First-principles data

| crystal | space group | system | theory | remark | result |
|---|---|---|---|---|---|
| Sn6Ge5Pb | P3m1 | - | GFN1-xTB (tight binding) | - | volume 30.2 Å³ per atom |
| CoPt2Cu2 | P-3m1 | +2.4% uniaxial strain along [0001] | PBEsol+SOC | - | magnetic moment 0.42 μB per atom |
| NaBaCoH6 | F-43m | [110], [001] shear strain component = +2.25% | DFT (PBEsol) | - | strain energy 0.258 meV per atom; shear stress τ 0.311 GPa |
| Cd2CoC10N4O8H14Cl4 | P-1 | - | DFT (PBEsol) | doubtful | volume 12.0 Å³ per atom |
| SrIr2O6 | P-31m | uniaxial strain ∥ [0001]: +0.75% | MACE-MPA-0 (machine-learned potential) | - | strain energy 0.155 meV per atom; stress along the uniaxial loading direction (positive for tension) 0.449 GPa |
| CaPb2Hf3O9 | Cmmm | at 4.5 GPa | r2SCAN meta-GGA | - | volume 13.5 Å³ per atom |
| Ag4InGa5 | Cm | - | PET-OMat-S (machine-learned potential) | without LO-TO splitting | highest phonon wavenumber at q = 0 (without LO–TO splitting) 169 cm^-1 |
| C10H14O4Pt | P-1 | at 1.5 GPa | r2SCAN+rVV10 | without LO-TO splitting | highest phonon wavenumber at q = 0 (without LO–TO splitting) 3204 cm^-1 |
| Ti4MoIr3 | I4/mmm | - | RPA@r2SCAN | doubtful: it includes the strain energy of another functional's geometry | ΔEf -0.81 eV atom⁻¹ |
| Au7Cu2 | C2/m | - | MACE-MPA-0 (machine-learned potential) | - | volume 16.9 Å³ per atom |
| Ni9SbSn2 | P4/mmm | - | MACE-MPA-0 (machine-learned potential) | - | incompressibility 169 GPa |
| MnP2Se2 | P-3m1 | - | r2SCAN+rVV10 | doubtful: it relaxed to a cell whose proportions differ from the given one's by over 8% | ΔEf 0.08 eV atom⁻¹ |
| NbW5Mo2 | P4/mmm | - | r2SCAN meta-GGA | - | ΔEf -0.03 eV atom⁻¹ |
| Cr4VSe8 | P-3m1 | - | mBEEF | doubtful: it includes the strain energy of another functional's geometry | ΔEf -0.65 eV atom⁻¹ |
| Nb7Ge | I4/mmm | ε = +3% along [110], all other strain components zero | r2SCAN meta-GGA | - | mean nearest-neighbour (NN) spacing 2.865 Å; minimum first-shell distance around Ge 2.882 Å; maximum first-shell Ge–neighbour separation r_max 2.882 Å |
| BaRa2Ga3Si3H3 | R3 | - | HSE06 hybrid DFT | - | calculated E_gap 1.12 eV |